{"formula": "Ru2Ni3Cu2", "sg": "R-3m", "case": "Au substituting for Ni (next to 12 Ni), 16.7% Au", "xc": "PBEsol", "density of states within about 0.4 eV of the Fermi level [states/eV per atom]": 1.175, "largest spin moment on one atom [μB]": 0.664}